## MgZr₂Pt, thin (110)-oriented layer, about 12 Å thick, with calcium in place of the outermost magnesium
PBEsol results
density of states N(E) averaged over approximately E_F ± 0.2 eV: 0.820 states/eV per atom

## orthorhombic NbRu₅ in Cmmm
PBEsol results
density of states N(E) averaged over approximately E_F ± 0.2 eV: 1.035 states/eV per atom

## Sc3Hf4Zr4 in Immm, (110) surface, 7.7 Å film
r2SCAN results
density of states N(E) averaged over approximately E_F ± 0.2 eV: 1.565 states/eV per atom

## tetragonal Fe₅Sb₄ in I4/m
PBEsol results
density of states N(E) averaged over approximately E_F ± 0.2 eV: 0.847 states/eV per atom
DOS spin polarization near E_F: -44.47 %
VRH shear modulus G: 35.52 GPa
Young's modulus (Voigt–Reuss–Hill average): 94.68 GPa
elastic stiffness constant C11: 134.5 GPa
elastic stiffness constant C12: 98.47 GPa

## (100) tetragonal TiVN surface in P4/nmm, 7.5-Å-thick slab
PBEsol results
density of states N(E) averaged over approximately E_F ± 0.2 eV: 0.772 states/eV per atom

## FePd3Au in C2/c, (001) surface, 6.7 Å film
PBEsol results
density of states N(E) averaged over approximately E_F ± 0.2 eV: 0.819 states/eV per atom
DOS spin polarization near E_F: -59.98 %
largest single-site spin moment (m_max): 3.350 Bohr magnetons

## hexagonal Mo₂GaB in P6₃/mmc
r2SCAN results
density of states N(E) averaged over approximately E_F ± 0.2 eV: 0.464 states/eV per atom

## Sr2PtSn6 in P-3m1, (0001) surface, 18.0 Å film
r²SCAN+SOC results
remark: doubtful: the cells may differ in a second way, such as a distortion that only some of them made, so their differences needn't come from the stated change
density of states N(E) averaged over approximately E_F ± 0.2 eV: 0.553 states/eV per atom